Simulation summary

[MACE-MPA-0 (machine-learned potential)] Zr8NO3 (C2/m), neutral O interstitial, 36-atom cell, from the pure elements: formation enthalpy = -4.84 eV
[rev-vdW-DF2] Nb₃Mo₂ intermetallic (No. 139), neutral V_Nb defect (14-fold site), supercell of 25 atoms, under molybdenum-rich conditions (remark: doubtful: it includes the strain energy of another functional's geometry): formation enthalpy = 3.90 eV
[MS-B86bl] yttrium hafnium antimonide YHfSb (No. 129), neutral V_Hf defect, supercell size: 24 atoms, reference: pure elements (remark: doubtful: it includes the strain energy of another functional's geometry): formation enthalpy = 1.57 eV
[MS1] Ru₂Cu₇Al₃ intermetallic (No. 156), neutral V_Cu defect (next to 4 Al, 7 Cu and 3 Ru), supercell size: 36 atoms, reference: pure elements (remark: doubtful: it includes the strain energy of another functional's geometry): formation enthalpy = 0.48 eV
[HSE06 hybrid DFT] NpPd₅Al₂ intermetallic (No. 69), neutral V_Pd defect (12-fold site), supercell size: 32 atoms, reference: pure elements (remark: doubtful: it includes the strain energy of another functional's geometry): formation enthalpy = 1.99 eV
[r2SCAN meta-GGA] ordered In₀.₁₂₅Ga₀.₂₅Al₀.₆₂₅N (No. 21), neutral Hᵢ defect, supercell size: 32 atoms, reference: pure elements: formation enthalpy = 2.94 eV
[r2SCAN meta-GGA] strontium ruthenium zinc phosphide SrRuZnP (No. 129), neutral V_Sr defect, supercell size: 32 atoms, reference: pure elements: formation enthalpy = 2.65 eV
[DFT (PBEsol)] Ca4CuGa (I422), neutral Cu vacancy, 24-atom cell, from the pure elements: formation enthalpy = 0.24 eV
[MACE-MPA-0 (machine-learned potential)] vanadium nickel silicide VNi₂Si₃ (No. 160), neutral Vac_Ni defect (next to 5 Si and 3 V), supercell size: 24 atoms, reference: pure elements: formation enthalpy = 1.09 eV
[r2SCAN meta-GGA] Ga₆P₂AsSb₃ (No. 1), neutral V_Ga defect (site 1 of 6), supercell size: 24 atoms, reference: pure elements (remark: doubtful): formation enthalpy = 3.10 eV
[r2SCAN meta-GGA] V3MnGa2C2 (P3m1), neutral Mn vacancy, 32-atom cell, from the pure elements: formation enthalpy = 2.43 eV
[PET-OMat-S (machine-learned potential)] PtNiAl₃ intermetallic (No. 156), neutral V_Al defect (site 1 of 9), supercell size: 45 atoms, reference: pure elements: formation enthalpy = 2.96 eV
[r2SCAN+rVV10] InGaSe2 (P3m1), neutral Ga vacancy (site 2 of 2), 32-atom cell, from the pure elements (remark: doubtful: it includes the strain energy of another functional's geometry): formation enthalpy = 2.49 eV
[r2SCAN+SOC] Mg₃YCu₈ intermetallic (No. 8), neutral V_Cu defect (site 4 of 4), supercell size: 36 atoms, reference: pure elements (remark: doubtful: it includes the strain energy of another functional's geometry): formation enthalpy = 1.34 eV
[r2SCAN meta-GGA] Hf5Ti2C7 (P-1), neutral Ti-on-Hf antisite (site 1 of 3), 42-atom cell, from the pure elements: formation enthalpy = 0.40 eV
[r2SCAN meta-GGA] yttrium silicide Y₄Si₃ (No. 220), neutral Oᵢ defect, supercell of 28 atoms, under silicon-rich conditions: formation enthalpy = -3.79 eV
[HSE06 hybrid DFT] HfNb2WN4 (P-6m2), neutral W vacancy, 32-atom cell, from the pure elements (remark: doubtful: it includes the strain energy of another functional's geometry): formation enthalpy = -0.95 eV
[HSE06 hybrid DFT] ordered Sc₀.₁₂₅In₀.₇₅Ga₀.₁₂₅N (No. 6), neutral V_In defect (site 5 of 6), supercell size: 32 atoms, reference: pure elements: formation enthalpy = 6.43 eV
[BEEF-vdW] SrNiCu₂ intermetallic (No. 160), neutral V_Sr defect, supercell size: 32 atoms, reference: pure elements (remark: doubtful: it includes the strain energy of another functional's geometry): formation enthalpy = 2.38 eV
[r2SCAN+SOC] ordered SrZn₂In₀.₅Al₁.₅ (No. 115), neutral Alᵢ defect, supercell size: 30 atoms, reference: pure elements: formation enthalpy = 1.26 eV
[r2SCAN meta-GGA] ZrCo4Au (F-43m), neutral Zr vacancy, 24-atom cell, from the pure elements: formation enthalpy = 3.67 eV
[PET-OMat-S+D3(BJ) (machine-learned potential)] Ga₇P₄As₂Sb (No. 8), neutral V_P defect (site 2 of 4), supercell size: 42 atoms, reference: pure elements: formation enthalpy = 1.89 eV
[DFT-LDA] In₂GaAsSb₂ (No. 115), neutral In_As defect, supercell size: 24 atoms, reference: pure elements (remark: doubtful: it includes the strain energy of another functional's geometry): formation enthalpy = 1.45 eV
[HSE06 hybrid DFT] titanium niobium boride Ti₂NbB₄ (No. 71), neutral V_Nb defect, supercell size: 35 atoms, reference: pure elements (remark: doubtful: it includes the strain energy of another functional's geometry): formation enthalpy = 5.83 eV
[DFT (PBEsol)] ordered Cs₀.₆Li₀.₄Br (No. 44), neutral V_Cs defect (site 2 of 2), supercell size: 30 atoms, reference: pure elements (remark: doubtful: it relaxed to a cell whose proportions differ from the given one's by over 8%): formation enthalpy = 4.60 eV
[PET-OMat-S (machine-learned potential)] tantalum germanide Ta₂Ge (No. 140), neutral Nᵢ defect, supercell of 24 atoms, under tantalum-rich conditions: formation enthalpy = -0.70 eV
[r2SCAN+rVV10] Pb₃Sn₂SSe₄ (No. 139), neutral Pb_Sn defect, supercell size: 30 atoms, reference: pure elements (remark: doubtful: the cells may differ in a second way, such as a distortion that only some of them made, so their differences needn't come from the stated change): formation enthalpy = -0.50 eV
[vdW-DF2] SnGe₅Si₈ (No. 160), neutral Geᵢ defect, supercell size: 42 atoms, reference: pure elements (remark: doubtful: it includes the strain energy of another functional's geometry): formation enthalpy = 3.44 eV
[r2SCAN meta-GGA] uranium ruthenium boride URuB₄ (No. 65), neutral V_B defect (site 3 of 3), supercell size: 24 atoms, reference: pure elements: formation enthalpy = 1.44 eV
[r2SCAN+D3(BJ)] Ga4B3P7 (Cm), neutral P vacancy (site 2 of 7), 42-atom cell, from the pure elements: formation enthalpy = 3.34 eV
[r2SCAN meta-GGA] Rb₂SeF₄Br₂ (No. 139), neutral V_Se defect, supercell size: 36 atoms, reference: pure elements: formation enthalpy = 3.67 eV
[HSE06 hybrid DFT] Ti2W (I4/mmm), neutral Ti-on-W antisite, 27-atom cell, Ti-rich (remark: doubtful: it includes the strain energy of another functional's geometry): formation enthalpy = 0.04 eV